{"formula": "amorphous InGaZnO4 of low density (5.53 g/cm³)", "case": "O atom (bonded to 1 In, 1 Ga and 2 Zn; 3.02 Å from the defect) at an O vacancy (charge 0; the missing O was bonded to 1 Ga and 3 Zn; nearest metals Zn at 1.7 Å, Ga at 1.8 Å, Zn at 2.2 Å, Zn at 3.3 Å and Zn at 3.5 Å)", "xc": "r2SCAN", "remark": "not checked against measurements; a learned potential made the glass; with the core hole its sign may differ", "initial-state O 1s binding-energy shift (relative to its element's mean in the defect-free film) [eV]": 0.62, "initial-state O 1s binding-energy shift (relative to the same atom without the defect) [eV]": -0.14}